Computed values

Crystal & Case & Functional & Remark & Result \\
\hline
initially adsorbate-free W(110) slab with O added at an areal density of 10.6 nm⁻² & recoil ejection of O from the surface, kick along the outward normal to the O atom, which has 3 O-W bonds to the surface and is outermost, 0.85 nm² cell at 0 K & r2SCAN+rVV10 on r2SCAN geometries & the same calculation in r2SCAN missed its lab check on differences between elements' cohesive energies & frozen-atom removal energy (to take neutral O far away with every atom frozen) 7.20 eV \\
hydroxylated monoclinic HfO2(001), with 7.6 bridging OH per nm², then modified (OH replaced by Cl: 0.9 per nm²) & recoil ejection of HfCl from the surface, kick along the outward normal to the group HfCl as a whole with ligands that it shared with its neighbours, which has 5 Hf-O and 1 Cl-Hf bonds to the surface and whose Hf lies 1.80 Å below the highest atom, 1.06 nm² cell at 0 K & HSE06 on r2SCAN geometries & not checked against measurements & frozen-atom removal energy (to take neutral HfCl far away with every atom frozen) 20.08 eV \\
initially adsorbate-free Mo(100) slab with Cl added at an areal density of 7.6 nm⁻² & recoil ejection of MoCl from the surface, kick along the outward normal to the group MoCl as a whole with ligands that it shared with its neighbours, which has 9 Mo-Mo, 1 Mo-Cl and 1 Cl-Mo bonds to the surface and whose Mo lies 2.03 Å below the highest atom, 0.79 nm² cell at 0 K & r2SCAN+rVV10 on r2SCAN geometries & the same calculation in r2SCAN missed its lab check on differences between elements' cohesive energies & frozen-atom removal energy (to take neutral MoCl far away with every atom frozen) 8.23 eV \\
rearranged form of fluorinated wurtzite ZnO(10-10), with F & recoil ejection of O from the surface, kick 25° from the outward normal at a random open azimuth to the O atom, which has 3 O-Zn bonds to the surface and lies 1.73 Å below the highest atom, 1.34 nm² cell at 0 K & RPBE on r2SCAN geometries & not checked against measurements & frozen-atom removal energy (to take neutral O far away with every atom frozen) 5.89 eV \\
F-terminated Si(100)-(2×1) (one F per dimer atom) & recoil ejection of Si from the surface, kick along the outward normal to the Si atom, which has 4 Si-Si bonds to the surface and lies 2.71 Å below the highest atom, 1.18 nm² cell at 0 K & HSE06 on r2SCAN geometries & the same calculation in r2SCAN missed its lab check on differences between elements' cohesive energies & frozen-atom removal energy (to take neutral Si far away with every atom frozen) 9.13 eV \\
reconstructed clean β-Si$_{3}$N$_{4}$(0001) & recoil ejection of Si from the surface, kick 25° from the outward normal at a random open azimuth to the Si atom, which has 3 Si-N bonds to the surface and lies 0.66 Å below the highest atom, 1.50 nm² cell at 0 K & RPBE on r2SCAN geometries & not checked against measurements & frozen-atom removal energy (to take neutral Si far away with every atom frozen) 12.21 eV \\
initially adsorbate-free Cu(111) slab with H added at an areal density of 27.3 nm⁻² & recoil ejection of H from the surface, kick along the outward normal to the H atom, which has 3 H-Cu bonds to the surface and is outermost, 0.66 nm² cell at 0 K & r2SCAN & this method missed its lab check on differences between elements' cohesive energies & frozen-atom removal energy (to take neutral H far away with every atom frozen) 2.51 eV \\
Ge(110):H (1 H on each outermost Ge) & recoil ejection of H from the surface, kick along the outward normal to the H atom, which has 1 H-Ge bond to the surface and is outermost, 1.36 nm² cell at 0 K & HSE06 on r2SCAN geometries & the same calculation in r2SCAN missed its lab check on differences between elements' cohesive energies & frozen-atom removal energy (to take neutral H far away with every atom frozen) 3.14 eV \\
initially clean TiN(100) surface with Cl added to a coverage of 5.6 × 10¹⁴ cm⁻² & recoil ejection of TiCl from the surface, kick along the outward normal to the group TiCl as a whole, which has 5 Ti-N bonds to the surface and whose Ti lies 2.25 Å below the highest atom, 0.71 nm² cell at 0 K & r2SCAN & not checked against measurements & frozen-atom removal energy (to take neutral TiCl far away with every atom frozen) 8.04 eV \\
monolayer of MoS2, then modified (S replaced by 2 O: 2.9 per nm²) & recoil ejection of SO2 from the surface, kick along the outward normal to the group SO2 as a whole with ligands that it shared with its neighbours, which has 1 S-O and 1 O-Mo bonds to the surface and whose S lies 0.87 Å below the highest atom, 1.40 nm² cell at 0 K & r2SCAN & not checked against measurements & frozen-atom removal energy (to take neutral SO2 far away with every atom frozen) 3.02 eV \\
GaN(10-10), with one F on each top Ga and one H on each top N & recoil ejection of NH from the surface, kick along the outward normal to the group NH as a whole, which has 3 N-Ga bonds to the surface and whose N lies 1.60 Å below the highest atom, 0.99 nm² cell at 0 K & r2SCAN+rVV10 on r2SCAN geometries & not checked against measurements & frozen-atom removal energy (to take neutral NH far away with every atom frozen) 6.84 eV \\
AlN(0001) covered with ¾ F per top-layer Al & recoil ejection of AlF from the surface, kick along the outward normal to the group AlF as a whole, which has 3 Al-N bonds to the surface and whose Al lies 1.67 Å below the highest atom, 1.00 nm² cell at 0 K & RPBE on r2SCAN geometries & not checked against measurements & frozen-atom removal energy (to take neutral AlF far away with every atom frozen) 8.19 eV \\
bare α-quartz SiO$_{2}$(0001) surface, its dangling bonds closed by Si–O–Si bridges, with HCl added (0.7 per nm²) & recoil ejection of Cl from the surface, kick along the outward normal to the Cl atom, which has 1 Cl-Si bond to the surface and is outermost, 1.44 nm² cell at 0 K & PBEsol on r2SCAN geometries & not checked against measurements & frozen-atom removal energy (to take neutral Cl far away with every atom frozen) 5.26 eV \\
amorphous Al$_{2}$O$_{3}$ with fluorine, reconstructed & recoil ejection of F from the surface, kick along the outward normal to the F atom, which has 2 F-Al bonds to the surface and lies 1.58 Å below the highest atom, 1.11 nm² cell at 0 K & r2SCAN+rVV10 on r2SCAN geometries & not checked against measurements; a learned potential made the glass & frozen-atom removal energy (to take neutral F far away with every atom frozen) 7.72 eV \\
rearranged form of amorphous InGaZnO4 with OH, then modified (added HF: 0.9 per nm²) & recoil ejection of F from the surface, kick along the outward normal to the F atom, which has 1 F-Ga bond to the surface and lies 0.22 Å below the highest atom, 1.16 nm² cell at 0 K & r2SCAN & not checked against measurements; a learned potential made the glass & frozen-atom removal energy (to take neutral F far away with every atom frozen) 5.79 eV \\
bare Pd(100) & recoil ejection of Pd from the surface, kick along the outward normal to the Pd atom, which has 8 Pd-Pd bonds to the surface and is outermost, 1.21 nm² cell at 0 K & RPBE on r2SCAN geometries & the same calculation in r2SCAN missed its lab check on differences between elements' cohesive energies & frozen-atom removal energy (to take neutral Pd far away with every atom frozen) 3.60 eV \\
initially adsorbate-free Ru(0001) slab with S added at an areal density of 1.3 nm⁻² & recoil ejection of S from the surface, kick along the outward normal to the S atom, which has 3 S-Ru bonds to the surface and is outermost, 0.76 nm² cell at 0 K & PBEsol on r2SCAN geometries & the same calculation in r2SCAN missed its lab check on differences between elements' cohesive energies & frozen-atom removal energy (to take neutral S far away with every atom frozen) 6.64 eV \\
Si0.5Ge0.5(100)-(2×1), with one H on each dimer atom, then modified (added O: 0.8 per nm²) & recoil ejection of SiHO from the surface, kick along the outward normal to the group SiHO as a whole with ligands that it shared with its neighbours, which has 1 Si-Si, 1 Si-Ge and 1 O-Si bonds to the surface and whose Si lies 1.38 Å below the highest atom, 1.22 nm² cell at 0 K & PBEsol on r2SCAN geometries & not checked against measurements & frozen-atom removal energy (to take neutral SiHO far away with every atom frozen) 7.24 eV \\
reconstructed clean β-Ga$_{2}$O$_{3}$(010) & recoil ejection of O from the surface, kick 50° from the outward normal at a random open azimuth to the O atom, which has 2 O-Ga bonds to the surface and is outermost, 1.37 nm² cell at 0 K & r2SCAN+rVV10 on r2SCAN geometries & not checked against measurements & frozen-atom removal energy (to take neutral O far away with every atom frozen) 6.38 eV \\
initially adsorbate-free Al(111) slab with F added at an areal density of 21.8 nm⁻² & recoil ejection of F from the surface, kick along the outward normal to the F atom, which has 2 F-Al bonds to the surface and is outermost, 0.83 nm² cell at 0 K & PBEsol on r2SCAN geometries & the same calculation in r2SCAN missed its lab check on differences between elements' cohesive energies & frozen-atom removal energy (to take neutral F far away with every atom frozen) 8.05 eV \\
bare α-MoO3(010) & recoil ejection of O from the surface, kick along the outward normal to the O atom, which has 2 O-Mo bonds to the surface and lies 1.95 Å below the highest atom, 1.29 nm² cell at 0 K & r2SCAN & not checked against measurements & frozen-atom removal energy (to take neutral O far away with every atom frozen) 7.17 eV \\
bare tetragonal SrTiO3(001), SrO-ended & recoil ejection of O from the surface, kick along the outward normal to the O atom, which has 1 O-Ti and 4 O-Sr bonds to the surface and is outermost, 1.21 nm² cell at 0 K & r2SCAN+rVV10 on r2SCAN geometries & not checked against measurements & frozen-atom removal energy (to take neutral O far away with every atom frozen) 8.76 eV \\
GaAs(100)-(2×2), ending in As-S pairs & recoil ejection of Ga from the surface, kick along the outward normal to the Ga atom, which has 3 Ga-As and 1 Ga-S bonds to the surface and lies 1.50 Å below the highest atom, 1.28 nm² cell at 0 K & r2SCAN+rVV10 on r2SCAN geometries & not checked against measurements & frozen-atom removal energy (to take neutral Ga far away with every atom frozen) 6.70 eV \\
rearranged form of hydroxylated hexagonal La2O3(0001), with OH & recoil ejection of OH from the surface, kick along the outward normal to the group OH as a whole, which has 2 O-La bonds to the surface and whose O lies 0.76 Å below the highest atom, 1.20 nm² cell at 0 K & RPBE on r2SCAN geometries & not checked against measurements & frozen-atom removal energy (to take neutral OH far away with every atom frozen) 5.10 eV \\
diamond(100)-(2×1), with one H on each dimer atom & recoil ejection of CH from the surface, kick along the outward normal to the group CH as a whole, which has 3 C-C bonds to the surface and whose C lies 1.01 Å below the highest atom, 1.01 nm² cell at 0 K & r2SCAN & this method missed its lab check on differences between elements' cohesive energies & frozen-atom removal energy (to take neutral CH far away with every atom frozen) 11.65 eV \\
a-Si$_{2}$N$_{2}$O (NH$_{2}$: 1.7 nm⁻², OH: 3.4 nm⁻², NH: 3.4 nm⁻²) & recoil ejection of NH from the surface, kick along the outward normal to the group NH as a whole, which has 2 N-Si bonds to the surface and whose N lies 1.94 Å below the highest atom, 1.18 nm² cell at 0 K & r2SCAN+rVV10 on r2SCAN geometries & not checked against measurements; a learned potential made the glass & frozen-atom removal energy (to take neutral NH far away with every atom frozen) 7.50 eV \\